Simulation summary

Hf2Cu3Au [P4mm] | r²SCAN | bulk elastic modulus: 153 GPa
MnFeB2 [Amm2] | r²SCAN | bulk elastic modulus: 239 GPa